Computed values

Formula  Symmetry  System  Functional  Remark  Result
Nd2FeAlO6  P2_1/m, no. 11  -  r2SCAN+U  4f moments left out  maximum local magnetic moment 3.94 Bohr magnetons; net magnetization 0.00 T; ferromagnetic stabilization energy relative to the lowest competing magnetic order -97 meV per magnetic atom
Cs4Mg4Pb3  I4/mmm  -  r2SCAN  -  D_calc 4.12 g/cm³; cohesive energy per atom 1.81 eV atom⁻¹; density of states at the Fermi level 0.47 per eV per atom
KHf2Se6  Immm, no. 71  -  r2SCAN  -  average volume per atom 24.7 Å³ per atom
NiFeO(PO4)  C2/c  -  r2SCAN+U  -  maximum local magnetic moment 3.98 Bohr magnetons; net magnetization 0.00 T; ferromagnetic stabilization energy relative to the lowest competing magnetic order -64 meV per magnetic atom
HfMoCr  Imma, no. 74  without spin polarization  r2SCAN  -  D_calc 11.09 g/cm³; cohesive energy per atom 5.17 eV atom⁻¹; density of states at the Fermi level 0.52 per eV per atom
Cs3Cl3F4  I4/mcm, no. 140  -  r2SCAN  -  ΔEf -1.88 eV atom⁻¹
LuHf2TaO8  Cmc2_1, no. 36  -  PBEsol  -  average volume per atom 11.4 Å³ per atom
V2N3  P-3m1, no. 164  -  a learned potential, which relaxed it where DFT didn't  -  MLIP-relaxed volume 8.90 Å³ per atom; formation energy ΔEf predicted by a machine-learned interatomic potential (MLIP) for its own relaxed structure -0.325 eV atom⁻¹; energy relative to competing phases after MLIP-only relaxation 642 meV atom⁻¹